First-principles data

Ta2Si3C5 (P3m1) by SCAN → density of electronic states g(E) within roughly 0.2 eV on either side of the Fermi level 0.285 states/eV per atom
cubic gallium(III) arsenide, ε = +4.5% along [001], all other strain components zero by HSE06 → calculated energy band gap 0.9 eV [lab value: unstrained GaAs (F-43m): band gap = 1.42 eV (300 K, bulk)]
PtGaGe (F-43m, No. 216) by r2SCAN → unit-cell parameter a 5.966 angstrom, crystal density 10.55 g/cm3, mean NN distance 2.583 angstrom, average nearest-neighbor distance around Ga (CN = 4) 2.583 angstrom
Hf2CTe (R-3m) by PBEsol → bulk modulus K 150 GPa